Computed values

## InAs/Ga0.375In0.625As heterostructure grown on Ga0.375In0.625As(001)
HSE06+SOC results
conduction-band offset (second layer minus the first layer): 0.0819 eV
valence-band offset (first layer minus the second layer): 0.113 eV
theoretical bandgap of the first layer: 0.325 eV
theoretical bandgap of the second layer: 0.520 eV

## hexagonal GaN(11-20)/In$_2$S$_3$(001) interface
r2SCAN+rVV10 with HSE06 band edges results
valence-band offset (film minus the substrate): 0.402 eV
conduction-band offset (film minus the substrate): 1.67 eV

## CoPt(100) on Y$_3$GaO$_6$(110)
r2SCAN+rVV10 results
remark: this method failed a lab check: work of separation
ideal work of separation (W$_{sep}$): 1.74 J/m2

## 1L-GaS/1L-InSe
r2SCAN+rVV10 results
interlayer binding energy: 11.8 meV/Å²
interlayer spacing: 3.47 Å
dipole-induced potential step at the interface: -0.0565 eV

## LiI(100) on ZnTe(100)
r2SCAN+rVV10 results
ideal work of separation (W$_{sep}$): 0.451 J/m2
d$_{min}$ (film–substrate): 2.88 Å
interfacial dipole shift: -0.750 eV

## Ti$_5$O (C2/c)
r2SCAN meta-GGA results
net magnetization: 0.00 μ_B/atom

## BaTe$_3$(101)/PbI$_2$(0001) [4H polytype] interface
r2SCAN+rVV10 with HSE06 band edges results
valence-band offset (film minus the substrate): 0.918 eV
conduction-band offset (film minus the substrate): 0.102 eV

## Al(100)/RbI(100)
r2SCAN+rVV10 with HSE06 band edges results
remark: this method failed a lab check: a barrier's change between two metals on one substrate
electron barrier height: 2.37 eV
hole barrier height: 2.24 eV

## Ir$_3$Zr on top of a-HfO$_2$
r2SCAN with HSE06 band edges results
remark: a learned potential made the glass; doubtful
hole barrier height: 3.49 eV

## NbIr(100) on TiN(100), fit 2
r2SCAN+rVV10 results
ideal work of separation (W$_{sep}$): 3.34 J/m2
d$_{min}$ (film–substrate): 2.03 Å
contact potential difference (CPD): 1.79 eV

## GaSb(110) contacted by MoSi$_2$
r2SCAN meta-GGA results
interface energy: 1.74 J/m2

## Nb$_4$AlC$_3$(0001) on LaRu$_2$(110), fit 2
r2SCAN+rVV10 results
ideal work of separation (W$_{sep}$): 4.39 J/m2
d$_{min}$ (film–substrate): 2.42 Å
contact potential difference (CPD): 0.722 eV

## La$_2$SnSe (I4$_1$/amd)
r2SCAN meta-GGA results
work of adhesion at the interface with Ag(001) calculated with the r2SCAN functional: 1.11 J/m2
γ$_{int}$ with Ag(001) (r2SCAN): 0.47 J/m2
wetting ratio W$_{ad}$/2γ with Ag(001) (r²SCAN): 0.55

## Zr$_2$Se(100) on SrBr$_2$(110)
r2SCAN+rVV10 results
remark: this method failed a lab check: work of separation
ideal work of separation (W$_{sep}$): 0.639 J/m2

## Au(111) on top of Ga$_2$O$_3$(0001) (corundum structure)
r2SCAN+rVV10 results
remark: this method failed a lab check: a work of adhesion's change between two substrates
separation work: 0.860 J/m2
work of adhesion (lesser of the work of separation and twice the metal surface energy): 0.861 J/m2

## Mo$_3$La on top of a-SiO$_2$
r2SCAN with HSE06 band edges results
remark: a learned potential made the glass; doubtful
hole barrier height: 5.97 eV